Calculated properties

| Formula | Space group | Theory | Result |
|---|---|---|---|
| RuY2Ca | P4/mmm, No. 123 | r²SCAN | bulk modulus B 47 GPa |
| Ba2Ag3Ga4Al | P-4m2 | r²SCAN | optical dielectric constant (real part, 633 nm) -8.7; Im(ε) at 633 nm 16 |
| lead fluoroberyllate | I41/amd, No. 141 | r²SCAN | electronic band gap at the r2SCAN level without SOC 6.17 eV |
| TaScS4 | C2/m, No. 12 | HSE06 | computed minimum direct band gap 0.65 eV; computed E_gap with SO coupling 0.61 eV; computed minimum direct band gap with spin-orbit coupling 0.61 eV |
| Ce2NiF10·8H2O | P21/c, No. 14 | r2SCAN+U+rVV10 | V_zz(Ni) -0.42 ×10²¹ V/m²; EFG asymmetry parameter η at the Ni site 0.86; Ni quadrupolar coupling constant C_Q (absolute value) 1.65 MHz; maximum nickel nuclear quadrupole resonance (NQR) frequency 0.919 MHz |
| CrMnMg6O8 | P4/mmm, No. 123 | r2SCAN+U | mean Bader effective charge Q_B of Mg 1.75 e; mean Bader effective charge Q_B of Mn 1.48 e; mean Bader effective charge Q_B of Cr 1.39 e; mean Bader effective charge Q_B of O -1.67 e |
| marcasite-type RuTe2 | Pnnm | r2SCAN shifted to the HSE06 gap | long-wavelength index of refraction 3.97; ε_∞ 15.7; refractive index at 589 nm 4.78; long-wavelength refractive-index anisotropy 0.382; birefringence value (Δn) at λ = 589 nm 0.669; lowest photon energy with direct absorption coefficient α_dir ≥ 1 μm⁻¹ 1.73 eV |
| GaTlNa2Se4 | I-42m, No. 121 | r2SCAN+rVV10 | minimum Ga–Se interatomic distance 2.43 Å; minimum Tl–Se interatomic distance 2.68 Å; minimum Na–Se interatomic distance 3.16 Å |
| Pt4Na3Ge4 | I-43m, No. 217 | r²SCAN | optical dielectric constant (real part, 633 nm) 2.0; Im(ε) at 633 nm 12 |
| MgMnF5 | P21/c | r2SCAN+U | electron DOS effective mass 11 m0; CB effective density of states at room temperature 9.6e+20 cm^-3; energy difference from the first conduction band to the next with the same spin 0.10 eV; hole effective mass m_h* 20 m0; density of states effective mass of holes 18 m0; effective density of states at the valence band edge at room temperature 1.9e+21 cm^-3 |
| IrBi4 | R-3m | r2SCAN+rVV10 | formation energy from the elements 0.03 eV per atom |
| CaFeSnF6 | P42nm | r2SCAN+U | depth of the other spin channel's band edge below the valence band maximum 0.84 eV; opposite-spin conduction band edge above the CBM 0.02 eV |
| Ag5PO4Se | P4/nmm, No. 129 | r2SCAN shifted to the HSE06 gap | long-wavelength index of refraction 2.41; ε_∞ 5.79; refractive index at 589 nm 2.63; long-wavelength refractive-index anisotropy 0.097; birefringence value (Δn) at λ = 589 nm 0.125; lowest photon energy with direct absorption coefficient α_dir ≥ 1 μm⁻¹ 1.72 eV |
| AlCuZr6 | I4/mmm, No. 139 | r²SCAN | DOS at E_F 0.99 per eV per atom |
| TaTl2RbF8 | P2/m, No. 10 | r²SCAN | mean atomic volume 21.4 Å³ per atom |
| EuAgSb | P63/mmc | r2SCAN+rVV10 | computed E_gap with SO coupling 0.00 eV |
| SrB2O(OH)6·2H2O | P-1, No. 2 | r2SCAN+rVV10 shifted to the HSE06 gap | refractive index at 589 nm at 41° to the c axis 1.53; n (λ = 589 nm, E at 13° to b) 1.54; n(589 nm) at 15° from the a axis 1.55 |
| CdZnTeSe | R3m | r2SCAN+rVV10 | elastic stiffness C11 84.0 GPa; elastic stiffness C12 39.4 GPa; elastic stiffness C13 34.7 GPa; elastic stiffness C33 91.4 GPa; elastic stiffness C44 15.8 GPa; elastic stiffness C14 -7.0 GPa |
| sodium hexabromorhenate | R-3, No. 148 | r2SCAN+rVV10 | Re quadrupolar coupling constant C_Q (absolute value) 32.2 MHz; maximum rhenium nuclear quadrupole resonance (NQR) frequency 9.30 MHz; V_zz(Br) 31.9 ×10²¹ V/m²; EFG asymmetry parameter η at the Br site 0.04; Br quadrupolar coupling constant C_Q (absolute value) 238 MHz; maximum bromine nuclear quadrupole resonance (NQR) frequency 119 MHz |
| InZnF5 | C2/c, No. 15 | r²SCAN | electron m* at 3° relative to the c axis 0.45 m0; electron mass transverse to that direction 0.47 m0 |
| double perovskite UCaSr2O6 | - | r2SCAN shifted to the HSE06 gap with spin–orbit coupling | long-wavelength index of refraction 1.91; ε_∞ 3.63; refractive index at 589 nm 1.94; long-wavelength refractive-index anisotropy 0.018; birefringence value (Δn) at λ = 589 nm 0.019; Abbe coefficient 36 |
| RhTa6Sb | Pm-3, No. 200 | r²SCAN | electron occupation of the 5d subshell per tantalum atom 4.1; occupied Ta 5d band center relative to the Fermi level -2.39 eV; electron occupation of the 4d subshell per rhodium atom 8.1; occupied Rh 4d band center relative to the Fermi level -3.27 eV; electron occupation of the 5s subshell per antimony atom 1.4; occupied Sb 5s band center relative to the Fermi level -11.32 eV |
| NbCu2KSe4 | Ama2, No. 40 | r2SCAN+rVV10 | Nb quadrupolar coupling constant C_Q (absolute value) 21.3 MHz; maximum niobium nuclear quadrupole resonance (NQR) frequency 3.55 MHz |
| NaCuZr2F11 | P-1 | r²SCAN | elastic stiffness C24 2.6 GPa; elastic stiffness C25 -2.0 GPa; elastic stiffness C26 10.0 GPa; elastic stiffness C34 28.4 GPa; elastic stiffness C35 -37.0 GPa; elastic stiffness C36 -8.2 GPa |